r2SCAN predicts that a neutral Rh vacancy in Ni₂RhFe (space group P4/mmm, #123) (32-atom cell) has an average DOS within approximately ±0.4 eV of the Fermi level of 0.672 states/eV per atom, a degree of spin polarisation around EF of -41.04 %, a total spin magnetic moment of the cell of 42.67 μ_B and a maximum local spin moment of 3.299 μ_B.
r2SCAN predicts that MnFeNi5Ga (space group Amm2) has an average DOS within approximately ±0.4 eV of the Fermi level of 0.672 states/eV per atom, a degree of spin polarisation around EF of -44.79 % and a maximum local spin moment of 3.703 μ_B.
PBEsol gives NbNi2 (space group Fd-3m) an average DOS within approximately ±0.4 eV of the Fermi level of 1.426 states/eV per atom.
r2SCAN predicts that neutral antisite Mo on the Ta sublattice (next to 10 Co, 3 Ni and 3 Ta) in NiCo₈MoTa₂ (space group P3m1, #156) (36-atom cell) has an average DOS within approximately ±0.4 eV of the Fermi level of 1.135 states/eV per atom, a degree of spin polarisation around EF of -22.46 %, a total spin magnetic moment of the cell of 33.57 μ_B and a maximum local spin moment of 1.572 μ_B.
r2SCAN+SOC predicts that a W-on-Ta substitution in GaCuTa₄ (space group P4/mcc, #124) (1 in 16) has an average DOS within approximately ±0.4 eV of the Fermi level of 0.699 states/eV per atom.
HSE06 gives Ba2Cu4Zn5 (space group C2/m) an average DOS within approximately ±0.4 eV of the Fermi level of 0.392 states/eV per atom.
PBEsol predicts that Sn substituting for Si in Ti3SiN2 (space group P63/mmc) (1 in 8) has an average DOS within approximately ±0.4 eV of the Fermi level of 0.404 states/eV per atom.
rVV10 predicts that a neutral Se vacancy (next to 2 Mo and 1 Ti) in TiMo2NbSe8 (space group Pmm2) (24-atom cell) has an average DOS within approximately ±0.4 eV of the Fermi level of 0.557 states/eV per atom.
PBEsol predicts that a Bi-on-Sn substitution in A15 SnTa₃ (25% Bi) has an average DOS within approximately ±0.4 eV of the Fermi level of 0.912 states/eV per atom.
r2SCAN+SOC gives Ca substituting for Ti in AlB2-type TiB2 (space group P6/mmm) (1 in 8) an average DOS within approximately ±0.4 eV of the Fermi level of 0.170 states/eV per atom.
HSE06 predicts that neutral antisite Ga on the Pt sublattice in GaPt₆Ba₂Ge (space group R3̄m, #166) (30-atom cell) has an average DOS within approximately ±0.4 eV of the Fermi level of 0.327 states/eV per atom.
HSE03 gives a P-on-As substitution (next to 6 Os and 3 Zr) in OsZrAs (space group P31m, #157) (1 in 9) (remark: doubtful: the cell's symmetry or starting geometry may have kept it from a lower structure) an average DOS within approximately ±0.4 eV of the Fermi level of 0.416 states/eV per atom.
TM gives Y₆AsBi₃Sb₂ (space group C2, #5) an average DOS within approximately ±0.4 eV of the Fermi level of 0.172 states/eV per atom.
GFN1-xTB (tight binding) predicts that CuPt₄Se₈ (space group R3̄m, #166) has an average DOS within approximately ±0.4 eV of the Fermi level of 0.371 states/eV per atom.
r2SCAN gives Sn₂TaZrSe₈ (space group P2/m, #10) an average DOS within approximately ±0.4 eV of the Fermi level of 0.228 states/eV per atom.
MGGAC predicts that B2 TiRu (space group Pm-3m) has an average DOS within approximately ±0.4 eV of the Fermi level of 0.247 states/eV per atom.